Simulation summary

At the DD-PBE0 + transition-state theory with r2SCAN prefactors level, H interstitial in amorphous In-Hf-O (In:Hf = 5:1) (model 5 (155 atoms/cell)) (remark: a learned potential made the glass; the activation energy is too high, to judge by measurements on In-Ga-Zn oxides) shows a log10 D (cm²/s) at 100 °C, q = +1 of -15.1, a log10 D (cm²/s) at 200 °C, q = +1 of -12.2, a log10 D (cm²/s) at 300 °C, q = +1 of -10.4 and a log10 D (cm²/s) at 400 °C, q = +1 of -9.1.